Computed values

r²SCAN run on monoclinic La4PdRu [#15] finished: mean Bader atomic volume of lanthanum = 30.7 Å3, mean Bader atomic volume of ruthenium = 32.9 Å3, mean Bader atomic volume of palladium = 34.3 Å3
r²SCAN run on orthorhombic MoRu2V3 [#65] finished: mean Bader charge on vanadium atoms = 0.97 e, mean Bader charge on molybdenum atoms = -0.50 e, mean Bader charge on ruthenium atoms = -1.21 e
r²SCAN run on orthorhombic Cu2MgO3 [#59] finished: shear modulus of elasticity = 66.2 GPa, Young's modulus of elasticity = 166 GPa, Poisson's ratio = 0.25, calculated density = 5.54 g/cm^3, K = 101 GPa, universal anisotropy = 1.1
r²SCAN+rVV10 shifted to the HSE06 gap run on orthorhombic AgAs2InRb2 [#72] finished: calculated absorption threshold measured from the band-gap energy = 0.10 eV, E_onset (direct absorption, α = 10/μm) = 2.00 eV, optical absorption coefficient for vertical transitions at a wavelength of 589 nm = 15 per μm, maximum theoretical PV efficiency for a 0.5-micrometer-thick absorber (direct absorption only) = 25.4 %